DFT results

Calculations on rutile iridium oxide with rev-vdW-DF2 (remark: not checked against measurements) yield a harmonic-phonon reaction enthalpy for formation from solid Ir and O2 gas (298 K, 1 bar) of -0.917 eV atom⁻¹.
Calculations on RuAl2 in Fddd with RPBE//rev-vdW-DF2 yield an enthalpy of formation at 298 K (harmonic approximation) of -0.682 eV atom⁻¹.
Calculations on γ-Zn11Ir2 with RPBE//rev-vdW-DF2 (remark: not checked against measurements) yield an enthalpy of formation at 298 K (harmonic approximation) of -0.183 eV atom⁻¹.
Calculations on CaF2-type nickel disilicide with r²SCAN+rVV10//rev-vdW-DF2 yield an enthalpy of formation at 298 K (harmonic approximation) of -0.361 eV atom⁻¹.
Calculations on NbI4 in Cmc21 with rev-vdW-DF2 (remark: not checked against measurements) yield a harmonic-phonon reaction enthalpy for formation from solid Nb and I2 gas (298 K, 1 bar) of -0.779 eV atom⁻¹.
With RPBE//rev-vdW-DF2, we obtain for Pt3I8 in P4_12_12, No. 92 (remark: not checked against measurements) a harmonic-phonon reaction enthalpy for formation from solid Pt and I2 gas (298 K, 1 bar) of -0.123 eV atom⁻¹.
With RPBE//rev-vdW-DF2, we obtain for molybdenum triiodide in P6_3/mcm, No. 193 (remark: not checked against measurements; has imaginary modes; open d shells are described poorly without a U) a harmonic-phonon reaction enthalpy for formation from solid Mo and I2 gas (298 K, 1 bar) of -0.212 eV atom⁻¹.
With optB88-vdW//rev-vdW-DF2, we obtain for Nb12O29 in C2/m (remark: not checked against measurements; has imaginary modes; open d shells are described poorly without a U) a harmonic-phonon reaction enthalpy for formation from solid Nb and O2 gas (298 K, 1 bar) of -2.877 eV atom⁻¹.